{"formula": "LiV3O4", "sg": "P-1, No. 2", "case": "species: Li", "xc": "DFT-r2SCAN", "ΔE for Li(s) release [eV per Li atom]": 1.56, "first-step mass loss due to Li release [%]": 3.1}
{"formula": "LiCrO2", "sg": "Cmc2_1, No. 36", "case": "species: Li", "xc": "r2SCAN+U", "ΔE for Li(s) release [eV per Li atom]": 3.30, "first-step mass loss due to Li release [%]": 4.6}